formula	symmetry	system	method	result
LaBiAl2O6	R3	+3% biaxial strain in the (0001) plane	r2SCAN meta-GGA	theoretical band gap Eg 3.77 eV
Al2ZnTi	I4/mmm, #139	-	SevenNet-l3i5 (machine-learned potential)	single-crystal elastic constant C44 38.45 GPa; Poisson's ratio (Hill) 0.337; polycrystalline longitudinal sound velocity 5.817 km/s; polycrystalline transverse sound velocity 2.884 km/s; Debye temperature from elastic constants 384.6 K